Rb2KMnF6 (I4/mmm): theory against experiment

Lattice constant a
- calculated, PBE+U: 6.29 Å
- experiment: 6.101 Å (subcell; extra reflections indicate a superstructure, X-ray powder diffraction)

Lattice constant c
- calculated, PBE+U: 9.34 Å
- experiment: 9.16 Å (subcell; extra reflections indicate a superstructure, X-ray powder diffraction)